Simulation summary

LDA run on polar orthorhombic (Pca21) ZrO2 with Ga on 6.25% of the cation sites and compensating vacancies on 1.56% of the O sites, (001) layer strained biaxially by -2%, random alloy modelled by a single Zr30Ga2O63 SQS, no domain walls, long axis as 1 and polarization direction as 3, fluorite taken as the nonpolar reference (remark: not checked against measurements; functionals disagree widely) finished: effective thin-film piezoelectric coefficient d33,f (substrate-clamped, along the surface normal) = -1.64 pm/V
LDA run on wurtzite AlN with 16.7% Ca and 16.7% Ti on the cation sublattice, film orientation (0001), -3% biaxial strain, single quasi-random Al32Ca8Ti8N48 supercell, mono-domain (remark: the same calculation in r2SCAN+rVV10 missed its lab check) finished: effective thin-film piezoelectric coefficient d33,f (substrate-clamped, along the surface normal) = 3.77 pm/V
LDA run on polar orthorhombic (Pca21) HfO2 with Mg on 3.12% of the cation sites and compensating vacancies on 1.56% of the O sites, (001) film at +3% biaxial strain, one quasi-random Hf31MgO63 cell, single domain, axis 1 the long one and 3 along the polarization as counted from fluorite (remark: not checked against measurements) finished: effective thin-film piezoelectric coefficient d33,f (substrate-clamped, along the surface normal) = -6.66 pm/V
r²SCAN run on polar orthorhombic (Pca21) HfO2 with Gd on 6.25% of the cation sites and compensating vacancies on 1.56% of the O sites, (001) layer strained biaxially by 0%, random alloy modelled by a single Hf30Gd2O63 SQS, no domain walls, long axis as 1 and polarization direction as 3, fluorite taken as the nonpolar reference (remark: not checked against measurements) finished: effective thin-film piezoelectric coefficient d33,f (substrate-clamped, along the surface normal) = -3.32 pm/V